Crystal & Space group & System & Functional & Remark & Result \\
\hline
wurtzite AlN & P63mc & Y on Al's site next to a vacancy of N, charge +2, spin 1/2, about Cs symmetry, nucleus: Al with 4 N at 1.88 to 1.94 Å, 2.95 Å from the atom with the most spin, mean of 2 alike & DD-PBE0 on HSE06 geometries & rough, as it's sensitive to the k-mesh; the isotropic part lacks core polarization & ²⁷Al isotropic hyperfine coupling constant 12.4 MHz; ²⁷Al dipolar hyperfine coupling b (A$_{∥}$ = a$_{iso}$ + 2b) 0.60 MHz \\
α-Al$_{2}$O$_{3}$ & R$\bar{3}$c & Hf$_{\mathrm{Al}}$–La$_{\mathrm{Al}}$ pair, charge +1, atom: Hf with 6 O at 2.01 to 2.07 Å, part of the defect & r²SCAN ΔSCF & such values missed their lab check, which had only other elements; the frozen core may make Hf's shifts 10 to 20% too large & Hf 4f BE shift referenced to the hafnium-on-aluminum defect with charge +1 -0.33 eV; initial-state contribution to the Hf 4f core-level shift relative to substitutional Hf on the Al site in charge state +1 -0.32 eV; final-state relaxation contribution to the Hf 4f BE shift (reference: Hf on the Al sublattice at charge +1) -0.01 eV \\
beta-N$_{4}$Si$_{3}$ & - & Ti$_{\mathrm{Si}}$–H$_{\mathrm{i}}$ pair, total spin moment of 0 μB in the +1 charge state and 1 μB in the 0 charge state, with a metastable structure in the 0 charge state & HSE & such energies were too low in their lab check & photon energy of vertical emission on electron capture at charge +1, if radiative 2.19 eV; vertical photoionisation energy for electron release from charge state 0 3.79 eV; vertical transition energy for radiative hole capture, initial charge state 0 1.97 eV; Franck-Condon photoionization energy for hole release from charge +1 3.57 eV \\
amorphous In-Zn-O with In:Zn = 2:1 & - & In atom (bonded to 6 O at 2.11 to 2.55 Å), non-defective cell, melt-quench realization 3 & LAK on r²SCAN geometries & such values missed their lab check, which had only other elements; a learned potential made the glass & ¹¹⁵In NMR quadrupolar coupling parameter C_Q -211 MHz \\
isolated Nb adatom at the A-type step (square microfacet) of Pt(111) & - & - & GGA-PBEsol & the adatom is metastable, as it's lower once it enters or rearranges the surface & nearest-neighbor Pt distance at the step foot 2.48 Å; Bader charge at the step's foot 1.43 e; unsigned Hirshfeld atomic spin moment at the foot of the step 0.00 Bohr magnetons \\
non-crystalline HfO$_{2}$ on top of a single WSe$_{2}$ monolayer & - & Se atom (bonded to 1 O at 1.72 Å and 3 W at 2.49 to 2.54 Å; 1.7 Å from the defect's centre; 1.4 Å into the monolayer WSe2 from the interface) at an O dangling bond (backed by one Hf) (charge +1; 0.3 Å into the amorphous HfO2 from the interface) in a stack & HSE06 ΔSCF on HSE06+D3(BJ) geometries & atoms' shifts narrowly missed their lab check; one small model of the interface; includes a wider rearrangement of the stack; atoms move off their sites & Se 3d binding-energy shift relative to the defect-free monolayer WSe$_{2}$ mean line 2.07 eV \\
amorphous Ga$_{2}$O$_{3}$ (a-Ga$_{2}$O$_{3}$) & - & O atom (bonded to 4 Ga; 2.99 Å from the defect) at interstitial H (charge +1; as a hydroxyl; nearest metals Ga at 2.3 Å, Ga at 2.6 Å, Ga at 2.7 Å, Ga at 2.7 Å and Ga at 2.9 Å) & r²SCAN & not checked against measurements; a learned potential made the glass; without the cell's charged background, about 0.2 eV higher per unit of positive charge; with the core hole its sign may differ & initial-state contribution to the O 1s binding energy shift from the average over O atoms in the defect-free film -0.19 eV; initial-state chemical shift of the O 1s XPS binding energy from the same atom's defect-free value 0.17 eV \\
4H-SiC & P63mc & O on C's site next to Ti on Si's site, 4H polytype, charge +1, spin 1/2, on the hexagonal site of C and the quasi-cubic site of Si, about Cs symmetry, nucleus: Si with 4 C at 1.86 to 1.91 Å, 3.24 Å from the atom with the most spin & PBEsol on HSE06 geometries & - & net spin within the atom's Voronoi cell 0.016 electrons \\
NiSi$_{2}$ (nickel silicide) & Fm$\bar{3}$m & W$_{\mathrm{Si}}$ center & r²SCAN & not checked against measurements & W impurity formation energy, referenced to bulk W and bulk Si 1.70 eV \\
fluorinated anatase TiO$_{2}$(101) at 10.3 F/nm² & - & reaction Ti(NH3)* + NH3(g) → Ti(NH3)2* at a top Ti atom (originally bonded to 4 O and 2 F), surface area of 1.16 nm² per cell & RPBE//r²SCAN+rVV10 & not checked against measurements; a state may be metastable & reaction energy of the ligand's uptake -0.31 eV \\
inward diffusion of O at the Si-terminated CoSi2(111) surface & - & the most weakly bound atom of an adsorbed layer of 10.1 O atoms/nm² (5 per cell), with the others left on the surface, from its most stable site up to 2.58 Å deep to that 2.58 to 5.16 Å deep & RPBE on rescaled rev-vdW-DF2 geometries & not checked against measurements; the thin clean slab is slightly more stable with its upper planes slid; the layer reconstructs the surface, and other reconstructions may be lower; metastable, as a structure with a displaced host atom lies over 1 eV lower; the saddle leads to a state with a displaced host atom; not the effective barrier, as the route passes a lower minimum that would trap the atom & transition-state energy relative to the initial state, excluding zero-point energy 0.80 eV \\
quartz (O$_{2}$Si) & P3$_{2}$21 & Ga$_{\mathrm{Si}}$–Cu$_{\mathrm{i}}$ pair, lowest formation energy configuration for each q & DD-r²SCAN & the supercell may bias an open shell's anisotropy; not checked against measurements & lowest principal value of the defect elastic dipole, q = +1, Fermi energy at the valence-band maximum (expansion positive) -0.9 eV; elastic dipole tensor, middle principal component, q = +1, E$_{F}$ at VBM, positive if the defect expands the lattice 1.9 eV; largest elastic dipole eigenvalue at charge +1, Fermi energy at the valence-band maximum (positive if the lattice expands) 8.8 eV \\
loss of one F atom from adsorbed IrF$_{6}$ to the Ir(211) surface, leaving IrF$_{5}$* and F*, at an aluminum precoverage of 3.7 atoms per nm² & - & in-plane cell area 1.09 nm² & harmonic transition-state theory on r²SCAN+rVV10//rev-vdW-DF2 & the same calculation in rev-vdW-DF2 missed its lab check on clean surfaces' barriers; the surface itself rearranges; it may split as it lands; may be too fast, as any rise to the separated fragments isn't counted & log10 of the forward rate coefficient in s⁻¹ at 200 °C 12.0; log10 of the forward rate coefficient in s⁻¹ at 300 °C 12.1; log10 of the forward rate coefficient in s⁻¹ at 400 °C 12.1 \\
WC (tungsten carbide) & P$\bar{6}$m2 & WC-type phase, under pure shear stress on (0001) along [2$\bar{1}$$\bar{1}$0] & r²SCAN & - & ρv² of the slowest elastic wave under 14% shear strain 143.5 GPa \\
8-formula-unit SrTiO$_{3}$ perovskite supercell with 1 Nd substituted for Sr and 1 Al for Ti & - & single SQS, relaxed to zero stress & HSE06 on r²SCAN+rVV10 geometries & not checked against measurements; the frozen 4f shell biases this method & total energy relative to the perovskite end members (0.875 SrTiO$_{3}$ + 0.125 NdAlO$_{3}$) 48.4 meV per formula unit \\
α-GaN & - & As$_{\mathrm{N}}$–H$_{\mathrm{i}}$ pair, charge 0, spin 1/2, about Cs symmetry, nucleus: As with 4 Ga at 2.27 to 2.30 Å, part of the defect, 3.21 Å from the atom with the most spin & r²SCAN on HSE06 geometries & this charge is never the stable one & net spin within the atom's Voronoi cell 0.005 electrons \\
amorphous phase of In-Ga-Zn-O with 3:1:1 cation stoichiometry & - & O atom (neighbours Ga at 1.90 Å (which has 4 O), In at 2.15 Å (5 O), In at 2.32 Å (6 O), In at 2.32 Å (6 O); 2.04 Å from the defect) at an O vacancy (charge +2; the missing O was bonded to 2 In and 1 Ga; nearest metals Ga at 1.8 Å, In at 2.0 Å, In at 2.5 Å, In at 3.4 Å and Zn at 3.5 Å) & LAK with a full core hole on r²SCAN geometries & such values missed their lab check; a learned potential made the glass; includes a lasting rearrangement of the glass & E$_{onset}$(with defect) − E$_{onset}$(without defect) for the same atom's O K-edge absorption 0.46 eV; shift of the intensity-weighted mean energy of the O K-edge absorption vs. the same atom with the defect absent -0.07 eV \\
single Ta adatom on monolayer h-BN under 1.5% of biaxial tension & - & - & transition-state theory on HSE06//r²SCAN+rVV10 with r²SCAN+rVV10's prefactor & the same calculation in r2SCAN+rVV10 missed its lab check on barriers; functionals disagree on its spin & adatom hop rate per path along the easy diffusion direction at 25 °C 1.3e+08 s⁻¹; adatom hop rate per path along the easy diffusion direction at 100 °C 6.7e+08 s⁻¹; adatom hop rate per path along the easy diffusion direction at 250 °C 4.3e+09 s⁻¹; adatom hop rate per path along the easy diffusion direction at 400 °C 1.2e+10 s⁻¹ \\
amorphous In-Ga-Zn oxide (In:Ga:Zn = 4:1:1) & - & O atom (of a hydroxyl; neighbours In at 2.28 Å (which has 6 O), In at 2.41 Å (6 O), In at 2.48 Å (6 O); H at 0.965 Å; 0.97 Å from the defect) at interstitial H (charge +1; as a hydroxyl; nearest metals In at 2.7 Å, Zn at 2.7 Å, Zn at 2.8 Å, In at 2.8 Å and In at 2.9 Å) & LAK on r²SCAN geometries & such values missed their lab check; a learned potential made the glass & nuclear quadrupole coupling constant C_Q of ¹⁷O -7.06 MHz; quadrupolar asymmetry 0.43 \\
hydroxylated hexagonal La2O3(0001), with 10.0 OH per nm² & - & Zr atom (in C7H12NOZr; bonded to O, N and 5 C, and to 3 O of the surface) of the adsorbed product of the step O-Zr(C5H5)(NMe2)2* + H2O → O-Zr(C5H5)(NMe2)(OH)* + HNMe2 (earlier: ZrCp(NMe2)3 binds at O-H and loses NMe2 as HNMe2), coverage 0.83 per nm² & r²SCAN on r²SCAN+rVV10 geometries & one of several forms of this termination; the surface is metastable, as it has a lower form; the product may have lower forms; a little less sure, as it converged slowly & q$_{Bader}$(Zr) with the core hole (hole charge included) 2.46 e; adsorbate Bader electron gain in the core-hole state (overstates charge transfer) 0.41 \\
Re(0001) clean surface & - & reaction SiH4 → SiH3* + H* (dissociative adsorption), A = 1.05 nm² per surface cell & r²SCAN+rVV10 & - & d(Si–H) at the TS (bond cleaved) 2.20 Å; lower bound on the imaginary mode frequency at the first-order saddle point 469 cm-1 \\
HfO$_{2}$ (hafnium oxide) & Pca2$_{1}$ & C$_{\mathrm{O}}$–Ta$_{\mathrm{Hf}}$ pair, lowest formation energy configuration for each q & HSE & not checked against measurements & lowest principal value of the defect elastic dipole, q = +3, Fermi energy at the valence-band maximum (expansion positive) -0.6 eV; elastic dipole tensor, middle principal component, q = +3, E$_{F}$ at VBM, positive if the defect expands the lattice 7.4 eV; largest elastic dipole eigenvalue at charge +3, Fermi energy at the valence-band maximum (positive if the lattice expands) 11.6 eV \\
diamond cubic Si & Fd$\bar{3}$m & Pt$_{\mathrm{Si}}$–Zn$_{\mathrm{Si}}$ pair, charge 0, atom: Si with 1 Pt at 2.35 Å and 3 Si at 2.37 to 2.38 Å, 2.3 Å from the defect & r²SCAN ΔSCF & such values missed their lab check; one k-point can split like atoms by about 0.3 eV; the frozen core may make Si's shifts 10 to 20% too large; less sure, as charge may have moved towards the hole & Si 2p core-electron binding energy shift (ΔCEBE) relative to the pristine lattice 0.22 eV; screening contribution to the Si 2p binding-energy shift with respect to the pristine crystal -0.13 eV \\
non-crystalline WO$_{3}$ & - & reaction W-O + HF → W-F + H-O of one molecule with one W-O bond, average of 3 typical bonds & r²SCAN on r²SCAN+rVV10 geometries & barely checked against measurements; a learned potential made the glass; its cells are open ones, with large voids; probably about 0.2 eV too low, to judge by coupled cluster on molecules; the search is unsure in glasses with a metal; at some sites the attacked bond doesn't fully break & E(TS) − E(free molecule) − E(empty glass) 0.65 eV \\
perovskite CaTiO3 with 1 Bi for Ca and 1 Li for Ca in 8 formula units & - & lowest arrangement found, stress-free, space group Pm, pseudocubic axes a ≤ b ≤ c & PBEsol on r²SCAN+rVV10 geometries & not checked against measurements & mean Z*$_{aa}$(Li) 1.14 e; mean lithium dynamical effective charge along the b axis 1.31 e; mean Born effective charge Z*$_{cc}$ of Li 1.12 e; mean Z*$_{aa}$(Ti) 6.74 e; mean titanium dynamical effective charge along the b axis 6.64 e; mean Born effective charge Z*$_{cc}$ of Ti 6.24 e \\
C & Fd-3m & Ru on C's site, charge +1, spin 1/2, about D2d symmetry, nucleus: C with 4 C at 1.51 to 1.56 Å, 2.58 Å from the atom with the most spin, mean of 8 alike & PBEsol on HSE06 geometries & another electronic state than HSE06's; not a gapped ground state in this method & A$_{iso}$(¹³C) 3.36 MHz; ¹³C anisotropic hyperfine parameter b (A∥ = a + 2b) 0.61 MHz; net spin within the atom's Voronoi cell 0.005 electrons \\
product complex of the gas-phase abstraction Pt(CH3)2(cod) + O → Pt(CH2)(CH3)(cod) + OH & - & triplet; cod: 1,5-cyclooctadiene & ωB97X-D3(BJ) & - & ΔS with respect to the free reactants at 298 K and 1 bar -103.2 J/(mol K); Pt···O separation in the additional bonding contact between the reactants 2.16 Å; MBO(Pt–O) for the additional bond between reactants 1 and 2 0.75; net Hirshfeld charge on the first reactant moiety 0.40 e; spin density summed over the first reactant's atoms 1.66 \\
amorphous In-Zn-O with In:Zn = 5:1 & - & O atom (neighbours Zn at 1.93 Å (which has 4 O), In at 2.07 Å (6 O), In at 2.10 Å (5 O)), non-defective cell, melt-quench realization 6 & LAK ΔSCF on r²SCAN geometries & not checked against measurements; a learned potential made the glass & E$_{B}$(O 1s) − ⟨E$_{B}$(O 1s, defect-free film)⟩ -0.22 eV \\
Al7BN8 & Cm & interstitial Ni, an ordered alloy, in the growth that favours it most, with chemical potentials relative to the elements of 0 eV for Ni & r²SCAN with HSE06 band edges & a lower state may be missing; not checked against measurements & midgap formation energy 2.26 eV \\
InP(110) + 2.7 I/nm² (adsorbed on the bare surface) & - & reaction 1/2 I2(g) → I(surface), surface area of 1.47 nm² per cell & rev-vdW-DF2//r²SCAN+rVV10 & r2SCAN+rVV10 missed its lab check on metals; a rebuilt layer, which a real surface needn't reach & average reaction energy from zero to this coverage -1.32 eV; average reaction energy from 1.4 per nm² to this coverage -1.55 eV \\
reaction CO$_{2}$* → CO* + O* on Ru/Si-terminated CsCl-type RuSi(110) precovered with 12.3 O per nm² & - & in-plane cell area 0.97 nm² & rev-vdW-DF2 & not checked against measurements; the surface itself rearranges; the layer rearranges into a lower form than its reference; the layer rearranges into a higher form than its reference, and a lower one may exist; the layer has a lower arrangement that the search missed; the search may have missed a lower arrangement of the layer; may include a further rebuilding of the surface & reaction energy E$_{rxn}$, non-interacting separate adsorbates -0.34 eV \\
CF$_{2}$ adsorbed on the bare (100) facet of Ni & - & undissociated, 1.04 molecules/nm² & r²SCAN+rVV10 & at best metastable, as a reacted form is lower in r2SCAN+rVV10 & E$_{def}$(surface) 0.08 eV; adsorbate preparation energy 0.09 eV; interaction energy of the strained adsorbate and surface in the distortion/interaction analysis -3.04 eV; change in nonlocal dispersion energy on adsorption -0.21 eV; zero-point energy change upon adsorption (ΔZPE) 0.06 eV; harmonic wavenumber of the highest-frequency adsorbate mode 1047 cm-1 \\